Q: What does HISS give for Sn substituting for In near the a-Al<sub>2</sub>O<sub>3</sub>/a-In<sub>3</sub>GaZn<sub>2</sub>O<sub>8</sub> interface (at a depth of 0.0 Å in amorphous Al<sub>2</sub>O<sub>3</sub> from interface 1, 5-fold coordinated by O) (remark: one site in one model; shallow levels aren't counted)?
A: The only stable charge state within the gap of amorphous In<sub>3</sub>GaZn<sub>2</sub>O<sub>8</sub> is 1 e.

Q: What does r²SCAN give for In substituting for Hf near the a-HfO<sub>2</sub>/a-In<sub>3</sub>GaZn<sub>2</sub>O<sub>8</sub> interface (at a depth of 1.2 Å in amorphous HfO<sub>2</sub> from interface 1, 6-fold coordinated by O) (remark: one site in one model; shallow levels aren't counted)?
A: The only stable charge state within the gap of amorphous In<sub>3</sub>GaZn<sub>2</sub>O<sub>8</sub> is -1 e.